Calculated properties

Calculations on orthorhombic Zn₂HgS₃ in Cmc2₁ with LDA (remark: doubtful: it includes the strain energy of another functional's geometry) yield a formation energy of -0.7 eV/atom.
With HSE06, we obtain for HfZrAs2S2 in Imm2 (remark: doubtful: it includes the strain energy of another functional's geometry) a formation energy of -1.4 eV/atom.
Calculations on La2Pt8Cu2AlGa3 in Pm with r2SCAN yield a formation energy of -0.8 eV/atom.
With r2SCAN, we obtain for monoclinic Sr₂MgGa₂As₄ in C2/m a formation energy of -0.8 eV/atom.
With HSE06, we obtain for monoclinic Ga₄Al₃N₇ in Cm a formation energy of -0.9 eV/atom.
With TM, we obtain for monoclinic BiSbSeTe₂ in P2/m (remark: doubtful: it includes the strain energy of another functional's geometry) a formation energy of -0.3 eV/atom.
Calculations on orthorhombic TiVO₄ in C222₁ with r2SCAN yield a formation energy of -2.9 eV/atom.
With N12, we obtain for rhombohedral CaPd₂NiGa₄ in R3̄m (remark: doubtful: it includes the strain energy of another functional's geometry) a formation energy of -0.6 eV/atom.
Calculations on trigonal La₃Rh₉B₂Ge in P3̄m1 with PBEsol yield a formation energy of -0.6 eV/atom.
Calculations on monoclinic Co₄NiCu₂ in C2/m with PBEsol yield a formation energy of 0.1 eV/atom.
With PBEsol, we obtain for orthorhombic AIS (AgInS₂) in Pna2₁ a formation energy of -0.4 eV/atom.
Calculations on tetragonal BaPt₂Ga₂ in P4/nmm with MACE-MPA-0 (machine-learned potential) yield a formation energy of -0.8 eV/atom.
With r2SCAN, we obtain for ZrSnO4 in Pmma a formation energy of -2.8 eV/atom.
Calculations on BiSF in P63mc with HSE06 yield a formation energy of -1.2 eV/atom.
With HSE06, we obtain for Ta2Mo5C3N4 in P-6m2 a formation energy of -0.3 eV/atom.
Calculations on tetragonal ordered Pd₄Te₀.₅S₀.₅ in P4̄ with SevenNet-l3i5 (machine-learned potential) yield a formation energy of -0.2 eV/atom.